## inverse spinel Fe$_{2}$NiO$_{4}$ (Imma)
PBE+U results
highest phonon at Γ with LO-TO splitting: 654 cm⁻¹

## zinc-blende GaP (F$\bar{4}$3m)
BLYP results
highest phonon at Γ with LO-TO splitting: 362 cm⁻¹
LO phonon at Γ: 362 cm⁻¹
lab value: zone-centre LO phonon 403 cm⁻¹ (zincblende, Raman)

## rock-salt CoO
rVV10 results
remark: the same as without the splitting, since it is a metal in rVV10
highest phonon at Γ with LO-TO splitting: 363 cm⁻¹
lab value: zone-centre LO phonon 542 cm⁻¹ (NaCl structure)

## Nb2AlC MAX phase (P63/mmc)
HSEsol results
remark: the same as without the splitting, since it is a metal in HSEsol
highest phonon at Γ with LO-TO splitting: 678 cm⁻¹

## rock-salt AgBr
r2SCAN0 results
highest phonon at Γ with LO-TO splitting: 131 cm⁻¹
LO phonon at Γ: 131 cm⁻¹
lab value: zone-centre LO phonon 135 cm⁻¹ (NaCl type, infrared reflectivity oscillator fit)

## perovskite CuF$_{3}$K (I4/mcm)
r2SCAN+rVV10 results
remark: with HSE06's ε∞
highest phonon at Γ with LO-TO splitting: 576 cm⁻¹

## rutile MgF2 (P42/mnm)
r2SCAN, harmonic results
highest phonon at Γ with LO-TO splitting: 624 cm⁻¹

## hexagonal CuS
revPBE+D3 results
remark: the same as without the splitting, since it is a metal in revPBE+D3
highest phonon at Γ with LO-TO splitting: 465 cm⁻¹